Computed values

monoclinic HfO2, point defect N_O, on O bonded to 3 Hf at 2.08 Å on average, magnetization 1 μB per cell at charge +4 and 0 μB per cell at charge +3, not the lowest-energy form at charge +3 | HSE06 (remark: it has rearranged away from the named sites; one charge is never the lowest (negative U); the host also self-traps holes; such barriers missed their lab check, and real ones can be far lower) | classical activation energy for hole capture at charge +3, from the CC diagram 0.00 eV | non-radiative hole-capture barrier by Marcus theory, starting from charge state +3 0.00 eV
beta-Si3N4 (P63/m), Nb on Si's site, net spin 1 μB at charge 0 and 2 μB at charge -1 | r²SCAN (remark: from an extrapolated curve; such barriers missed their lab check, and real ones can be far lower) | classical activation energy for electron capture at charge 0, from the CC diagram 0.27 eV | classical activation energy for hole capture at charge -1, from the CC diagram 2.27 eV
low quartz (SiO2), (H_i–O_i) defect complex, μ_tot(q = +1) = 0 μB, μ_tot(q = 0) = 1 μB, q = 0 in a metastable atomic configuration | DD-r2SCAN (remark: a lower electronic state was found; one vibration describes it poorly; from an extrapolated curve; such barriers missed their lab check, and real ones can be far lower) | classical activation energy for electron capture at charge +1, from the CC diagram 0.07 eV
GaN, (Ge_Ga–H_i) defect complex, μ_tot(q = +2) = 0 μB, μ_tot(q = +1) = 1 μB, q = +2 in a metastable atomic configuration | r²SCAN (remark: one charge is never the lowest (negative U); the pair isn't bound at some charges; such barriers missed their lab check, and real ones can be far lower) | classical activation energy for hole capture at charge +1, from the CC diagram 0.09 eV